Computed values

the reaction SiH2I2* → SiHI2* + H* on Si-terminated tetragonal MoSi2(112) precovered with 1.8 C6H6 per nm², 1.65 nm² cell / harmonic transition-state theory on RPBE//rev-vdW-DF2 (remark: an adsorbed state may be short-lived) / log10 of the reverse rate coefficient in s⁻¹ per surface site at 300 °C, for unit coverages of the reacting species: 2.9
wurtzite GaN, hydrogen interstitial adjacent to a substitutional tin impurity at the gallium site (Hᵢ–Sn(Ga)), net spin moment: 0 μB for charge +2, 1 μB for charge +1, metastable defect configuration for charge +2 / DFT (r2SCAN) (remark: one charge is never the lowest (negative U); the pair isn't bound at some charges; such values missed their lab check) / Franck–Condon relaxation energy in charge state +2 after a vertical transition from charge state +1: 1.31 eV
orthorhombic Hf₀.₅Zr₀.₅O₂ sandwiched between two TiN(111) electrodes with 5.6 extra O/nm², O atom (bonded to 1 Si at 1.65 Å, 1 Zr at 2.11 Å and 1 Hf at 2.12 Å; bonded to the added Si; 3.8 Å into the orthorhombic Hf0.5Zr0.5O2 from the electrode's outer plane that the polarization points away from) at Si on Zr's site (3.2 Å into the orthorhombic Hf0.5Zr0.5O2 from the electrode's outer plane that the polarization points away from) in a stack / PBEsol ΔSCF on r²SCAN geometries (remark: atoms' shifts narrowly missed their lab check; one small model of the interface; the oxide has a head-to-head domain wall) / O 1s core-level shift relative to the same atom in the defect-free structure: 1.06 eV / initial-state part of the defect-induced O 1s BE shift (same atom, with vs. without the defect): 0.43 eV / screening part of the defect-induced O 1s core-level shift (same atom, with vs. without the defect): 0.63 eV
the gas-phase protolysis MoCp2Cl2 + N2H4 → Mo(NH2NH)CpCl2 + CpH / transition-state theory with Eckart tunneling on ωB97M-V//ωB97X-D3(BJ) (remark: this method missed its lab check on rates; needs a change of spin, so may be far slower; a far lower saddle may exist) / triplet-channel log₁₀[k_∞(100 °C)/(cm³ molecule⁻¹ s⁻¹)]: -28.3 / triplet-channel log₁₀[k_∞(200 °C)/(cm³ molecule⁻¹ s⁻¹)]: -25.4 / triplet-channel log₁₀[k_∞(300 °C)/(cm³ molecule⁻¹ s⁻¹)]: -23.4 / triplet-channel log₁₀[k_∞(400 °C)/(cm³ molecule⁻¹ s⁻¹)]: -22.1
a-Ga-Zn-O (cation ratio Ga:Zn = 1:2), Zn atom (bonded to 4 O; 3.72 Å from the defect) (the higher in coupling of 2 such) at interstitial H (charge -1; as a hydroxyl; nearest metals Ga at 2.3 Å, Ga at 2.5 Å, Ga at 2.5 Å, Zn at 3.0 Å and Zn at 3.5 Å) / HSE06 on r²SCAN geometries (remark: such values missed their lab check; a learned potential made the glass; metals trap two of the electrons, and in HSE06 such forms are almost never as stable as charge +1) / ⁶⁷Zn quadrupolar coupling constant C_Q: 30.8 MHz
Co(0001) (clean surface), ordered monolayer of the carboxylic acid C12H25NO2 (R-COOH → RCOO* + ½ H2, R = 11-aminoundecyl), coverage 5.44 molecules nm⁻², 2 per surface cell / optB88-vdW on rev-vdW-DF2 geometries (remark: not checked against measurements; uncertain by about 0.2 μB) / change in spin moment of the ferromagnetic slab upon adsorption: 0.0 μB per molecule
bare Rh(111), ordered monolayer of the alkyne C14H26 (R-C≡CH → RCC* + ½ H2, R = dodecyl), 5.36 molecules per nm², 1 per cell / BEEF-vdW on rev-vdW-DF2 geometries (remark: not checked against measurements) / monolayer formation energy per molecule from the uncoated substrate and the vapor (negative values favorable): -2.25 eV / work function of the bare surface: 5.36 eV
loss of one H atom from adsorbed HCN to the Ir(100) surface, leaving CN* and H* / harmonic transition-state theory on RPBE//rev-vdW-DF2 / base-10 logarithm of the forward reaction rate constant in s⁻¹ at 200 °C: 6.4 / base-10 logarithm of the forward reaction rate constant in s⁻¹ at 300 °C: 7.6 / base-10 logarithm of the forward reaction rate constant in s⁻¹ at 400 °C: 8.5 / log10 of the reverse rate coefficient in s⁻¹ per surface site at 300 °C, for unit coverages of the reacting species: 6.5 / log₁₀ of the surface reaction probability per collision from the gas phase at 300 °C: 0.0